Q: What does PBEsol+D3 give for Ca2Si3GeO10 (P-1) (remark: doubtful: it includes the strain energy of another functional's geometry)?
A: The ΔH_f is -2.9 eV per atom.